Calculated properties

Calculations on the (001) surface of Pb15RhS32 (P1) with r²SCAN yield a surface energy of 0.29 J/m².
Calculations on Mg2TeSe (Pmmn) with the study of doping limits (r2SCAN+rVV10, against HSE06's band edges) yield a p-type doping limit above the valence-band top of -0.44 eV, a n-type doping limit below the conduction-band bottom of -0.07 eV and a higher doping limit of -0.07 eV.
With HSE06, we obtain for Zn2Ti3O8 (P3m1) a formation energy of -2.57 eV per atom.
With r²SCAN, we obtain for K7BaW8O24 (Pm-3m) a calculated band gap of 0.00 eV.
With HSE06, we obtain for KBiTeS (P21/m) a calculated band gap of 1.72 eV.
With r2SCAN+rVV10, we obtain for Lu2NiSb2 (I-42d) a bulk modulus of 88 GPa.
Calculations on CuIn11W12O48 (C2/m) with r2SCAN+U yield a density of 8.24 g/cm³ and an energy above competing phases of 22 meV/atom.
With r²SCAN, we obtain for the (101) surface of YAlS3 (Pnma) a surface energy of 0.70 J/m².
Calculations on NiPt3 (R-3m) with r²SCAN yield a magnetic moment of 0.00 μB per atom.
Calculations on the point defect B_C in RbScAl4CTeSe5 (Cm) with r2SCAN, against HSE06's band edges yield a defect's acceptor level, above the valence-band top of 0.40 eV and a defect's deepest level, from the nearer band edge of 0.40 eV.
Calculations on the (102) surface of In2SnSe (I-42d) with r2SCAN+rVV10 yield a surface energy of 0.54 J/m².
Calculations on Cu17Mg7O24 (Pmm2) with r2SCAN+U yield a volume of 9.9 Å³ per atom.
Calculations on Mg6GeO8 (Cmmm) with HSE06 yield a calculated band gap of 6.05 eV.
Calculations on PbBiTe4 (P-3m1) with r2SCAN+rVV10 yield a formation energy of -0.25 eV per atom.
With r²SCAN, we obtain for the (001) surface of Ni6Cu12O (P21/m) a surface energy of 0.75 J/m².
With r2SCAN+rVV10, against HSE06's band edges, we obtain for the point defect H_i in NiW4Mo3S14 (R3) a defect's donor level, below the conduction-band bottom of 0.68 eV, a defect's deepest level, from the nearer band edge of 0.50 eV and a formation energy of interstitial H⁺ at the valence-band top of 1.46 eV.
With r²SCAN, we obtain for MgAl2O4 (I41/amd) a formation energy of -3.21 eV per atom. In the lab, MgAl2O4 (cubic, Fd-3m) shows a formation enthalpy of -2315 kJ/mol.
Calculations on the (118) surface of Li6MgTe4 (P-4m2) with r²SCAN yield a surface energy of 0.36 J/m².
Calculations on rocksalt ZrN (Fm-3m) with r²SCAN yield a density of 7.25 g/cm³, an energy above competing phases of 16 meV/atom, a cohesive energy of 7.18 eV/atom and a states at Fermi level of 0.32 per eV per atom. In experiments on ZrN (Fm-3m), the density is 7.349 g/cm³ (NaCl type, X-ray density) and the cohesive energy is 335 kcal/mol.
With r²SCAN, we obtain for W2B3 (P63/mmc) a volume of 10.3 Å³ per atom.
With r²SCAN, we obtain for NaSc7Ta4WC9F6 (Cm) a formation energy of -1.68 eV per atom.
Calculations on FeAl (P4/mmm) with r²SCAN yield a magnetisation of 0.00 T, a size of the spin polarisation at Fermi level of 0.00 % and a lead of parallel spins over the best other order of -179.5 meV per magnetic atom.
With r²SCAN, we obtain for Li5V4B10F2 (R-3m) a magnetic moment of 0.00 μB per atom.
Calculations on SnGe2S5 (P41212) with PBEsol yield a density of 3.61 g/cm³ and an energy above competing phases of 40 meV/atom.